Computed values

low-density non-crystalline InGaZnO4 (mass density 5.53 g/cm³), Zn atom (with a share of the trapped electrons; neighbours O at 1.97, 2.17 and 2.19 Å; nearest metal Zn at 2.43 Å; 3.58 Å from the defect) at interstitial H (charge -1; as a hydroxyl; nearest metals Zn at 2.6 Å, In at 2.8 Å, Ga at 2.9 Å, Ga at 2.9 Å and In at 3.1 Å)
functional: HSE06 on r2SCAN geometries
remark: such values missed their lab check; a learned potential made the glass; it may ionize in a larger cell; metals trap two of the electrons, and in HSE06 such forms are almost never as stable as charge +1
zinc-67 quadrupolar coupling C_Q: -28.9 MHz
asymmetry η_Q of the quadrupole coupling tensor: 0.22